According to PBEsol on r2SCAN geometries, one impact of a neutral 25 eV Ar atom on clean Si0.5Ge0.5(100) with the p(2×2) buckled-dimer reconstruction (incident along the normal, aimed at a point 0.1 Å from the highest atom, which is Ge, on a line that passes 0.09 Å from Ge at the top and 1.84 Å from Ge 1.7 Å below the top, slab at 0 K, at the moment of the greatest force on the projectile) (remark: not checked against measurements; one trajectory, not a mean) has a potential energy (relative to the slab at rest and the projectile far away) of 15.12 eV.

According to PBE0-D3(BJ)//ωB97X-D3(BJ), the gas-phase reaction Al(CH3CH(CH3)O)(CH3)2 + Si(O)(OSiH3)3 → Al(CH3C(CH3)O)(CH3)2 + Si(OH)(OSiH3)3 (second reactant: a molecular model of a non-bridging oxygen, which is an Si-O radical; surface modeled: silica) (remark: not checked against measurements; the pair has a much lower bound form, so the molecule may stay on the site instead) has a reaction enthalpy at 298 K of -127.1 kJ/mol.